formula	symmetry	system	theory	remark	result
Cu$_{5}$Al$_{4}$	I4/mmm	(110) slab, 22.2 Å film	r²SCAN+rVV10	doubtful	N(E) within ~0.2 eV of E$_{F}$ 0.285 states/eV per atom
Mg2LaSnGe	I4mm	-	DFT-HSE06	-	N(E) within ~0.2 eV of E$_{F}$ 0.383 states/eV per atom
Ti$_{3}$Co	Imm2	-	DFT-PBEsol	-	N(E) within ~0.2 eV of E$_{F}$ 1.157 states/eV per atom; average v$_{F}$ 1.780 10⁵ m/s; Voigt–Reuss–Hill shear modulus 33.06 GPa; Hill-averaged Young's modulus 91.47 GPa; Hill-averaged Poisson ratio 0.383; longitudinal sound speed in the polycrystalline material 5.554 km s⁻¹
HfTiCu$_{3}$	P4/nmm	(100) slab, 9.5 Å film	DFT (LDA)	-	N(E) within ~0.2 eV of E$_{F}$ 0.734 states/eV per atom
Fe$_{2}$Ge	I4/mmm	(100) slab, 7.6 Å film	DFT-PBEsol	-	N(E) within ~0.2 eV of E$_{F}$ 0.939 states/eV per atom; spin polarization near E$_{F}$ -45.06 %; maximum atom-resolved spin moment 2.478 μ_B
Y$_{5}$Au$_{4}$Al	P4/mmm	(110) slab, 7.5 Å film	GAM	doubtful	N(E) within ~0.2 eV of E$_{F}$ 0.970 states/eV per atom
MgSc$_{2}$B$_{6}$	P6/mmm	(10$\bar{1}$0) slab, 18.6 Å film	HSEsol	-	N(E) within ~0.2 eV of E$_{F}$ 0.158 states/eV per atom
Ta3Mo2Rh	Cmmm	(010) surface, 13.4 Å film	DFT-r2SCAN	-	N(E) within ~0.2 eV of E$_{F}$ 0.767 states/eV per atom
Be2Re	-	(10-10) film, about 11 Å thick, with Zn for the outermost Be	DFT-PBEsol	-	N(E) within ~0.2 eV of E$_{F}$ 0.473 states/eV per atom
BaCoF$_{6}$	R$\bar{3}$m	-	MS0	-	N(E) within ~0.2 eV of E$_{F}$ 0.750 states/eV per atom; spin polarization near E$_{F}$ 11.20 %; maximum atom-resolved spin moment 3.128 μ_B
Sr$_{5}$MgIn$_{4}$	P4/mmm	-	HSE12s	-	N(E) within ~0.2 eV of E$_{F}$ 0.484 states/eV per atom
NiCu$_{2}$Si	I$\bar{4}$m2	(100) slab, 7.2 Å film	DFT-HSE06	-	N(E) within ~0.2 eV of E$_{F}$ 0.327 states/eV per atom
YFe$_{4}$Ge$_{2}$	P4$_{2}$/mnm	(100) slab, 7.1 Å film	DFT-PBEsol	-	N(E) within ~0.2 eV of E$_{F}$ 0.943 states/eV per atom; spin polarization near E$_{F}$ -16.65 %; maximum atom-resolved spin moment 1.967 μ_B
PdNb$_{2}$S$_{6}$	C2/m	two-dimensional crystal, 2 layers	optB88-vdW	-	N(E) within ~0.2 eV of E$_{F}$ 0.166 states/eV per atom
Mg$_{2}$InBi	Pmmn	(100) slab, 13.3 Å film	vdW-DF3-opt1	doubtful: the cells may differ in a second way, such as a distortion that only some of them made, so their differences needn't come from the stated change	N(E) within ~0.2 eV of E$_{F}$ 0.486 states/eV per atom
BaCaCuO$_{3}$	C2/m	(100) slab, 12.4 Å film	r²SCAN+D3(BJ)-ATM	-	N(E) within ~0.2 eV of E$_{F}$ 0.112 states/eV per atom
Co$_{2}$CuAl$_{2}$	I4/mmm	-	vdW-DF2	-	N(E) within ~0.2 eV of E$_{F}$ 0.766 states/eV per atom; spin polarization near E$_{F}$ -57.70 %; maximum atom-resolved spin moment 1.228 μ_B
TaPtCuZn	F-43m	(110) surface, 17.4 Å film	DFT (LDA)	-	N(E) within ~0.2 eV of E$_{F}$ 0.573 states/eV per atom
MnFe3Co	Imm2	(110) surface, 4.0 Å film	DFT-r2SCAN	-	N(E) within ~0.2 eV of E$_{F}$ 0.869 states/eV per atom; spin polarization near E$_{F}$ -66.90 %; maximum atom-resolved spin moment 3.554 μ_B
ordered SnAs$_{0.8}$P$_{0.2}$	I4/mmm	(100) slab, 6.0 Å film	HISS	doubtful: the cell's symmetry or starting geometry may have kept it from a lower structure	N(E) within ~0.2 eV of E$_{F}$ 0.404 states/eV per atom
Mg$_{2}$Pt$_{4}$Pd$_{2}$B	I4/mmm	-	DFT-HSE06	-	N(E) within ~0.2 eV of E$_{F}$ 0.248 states/eV per atom
Sc$_{2}$SbS	R3m	(11$\bar{2}$0) slab, 3.7 Å film	r²SCAN+SOC	-	N(E) within ~0.2 eV of E$_{F}$ 0.626 states/eV per atom
C40 tantalum digermanide	-	(11$\bar{2}$0) slab, 6.6 Å film	DFT-PBEsol	-	N(E) within ~0.2 eV of E$_{F}$ 0.501 states/eV per atom
Ti$_{2}$Ru$_{3}$Al	P4/mmm	-	N12	-	N(E) within ~0.2 eV of E$_{F}$ 0.401 states/eV per atom
TaMoSi	Ima2	-	DFT-HSE06	-	N(E) within ~0.2 eV of E$_{F}$ 0.502 states/eV per atom
monoclinic NbWTe4	Cm	-	r²SCAN+rVV10	-	N(E) within ~0.2 eV of E$_{F}$ 0.473 states/eV per atom
Ta$_{4}$Mo	-	thin (100)-oriented layer, about 11 Å thick ({210} on the underlying cubic axes), with Zr for the outermost Ta	DFT-PBEsol	-	N(E) within ~0.2 eV of E$_{F}$ 1.188 states/eV per atom
La$_{2}$PdIn$_{2}$	C2/m	-	TASK	-	N(E) within ~0.2 eV of E$_{F}$ 0.579 states/eV per atom
RhGa$_{4}$	P$\bar{4}$2$_{1}$c	-	SCAN	-	N(E) within ~0.2 eV of E$_{F}$ 0.258 states/eV per atom
YNi$_{2}$Al$_{2}$	I4/mmm	(100) slab, 4.0 Å film	DFT-r2SCAN	-	N(E) within ~0.2 eV of E$_{F}$ 0.630 states/eV per atom
Pt6Ni2Al	C2/m	(100) surface, 8.1 Å film	DFT-PBEsol	-	N(E) within ~0.2 eV of E$_{F}$ 1.429 states/eV per atom; spin polarization near E$_{F}$ -29.29 %; maximum atom-resolved spin moment 0.700 μ_B
Ta$_{2}$Nb	I4/mmm	-	DFT-PBEsol	-	N(E) within ~0.2 eV of E$_{F}$ 1.387 states/eV per atom; average v$_{F}$ 4.891 10⁵ m/s; Voigt–Reuss–Hill shear modulus 62.03 GPa; Hill-averaged Young's modulus 168.6 GPa; elastic stiffness coefficient c$_{11}$ 287.2 GPa; elastic stiffness coefficient c$_{12}$ 150.0 GPa